Calculations on the point defect Pd_Ta (site 1 of 2) in triclinic bismuth tantalate (space group P-1) (1 of 4 replaced) with DD-RSH-CAM yield a computed energy gap between occupied and unoccupied states of 1.661 eV, a net spin magnetic moment per cell of 1 Bohr magnetons and a maximum site-projected spin moment of 0.398 Bohr magnetons.
With vdW-DF2, we obtain for As substituting for Sb (site 4 of 6) in In5GaSb6 (space group Cm) (1 in 18) a computed energy gap between occupied and unoccupied states of 0.000 eV.
With rVV10+U, we obtain for the point defect Cu_Ge (5-fold site) in orthorhombic CaGe2O5 (1 of 8 replaced) a computed energy gap between occupied and unoccupied states of 0.243 eV.
With HSE, we obtain for the point defect Pb_Li in cubic lithium magnesium nitride (space group F-43m) (1 of 16 replaced) a computed energy gap between occupied and unoccupied states of 0.000 eV.
With HSE, we obtain for the neutral point defect Vac_Ga (next to 2 P and 2 Sb) in rhombohedral ordered GaP0.625Sb0.375 (space group R3) (32 atoms/cell) a computed energy gap between occupied and unoccupied states of 0.000 eV.
With GGA-PBEsol, we obtain for the neutral point defect S_Te (site 2 of 3) in trigonal Mo2W2S5Te3 (space group P3m1) (48 atoms/cell) a computed energy gap between occupied and unoccupied states of 0.000 eV.
With r²SCAN, we obtain for Sn7Ge6Si3 (space group Pm) a computed energy gap between occupied and unoccupied states of 0.000 eV.
With r2SCAN+rVV10, we obtain for the neutral point defect Ba_i in rhombohedral BaGa intermetallic (space group R-3m) (28 atoms/cell) a computed energy gap between occupied and unoccupied states of 0.000 eV.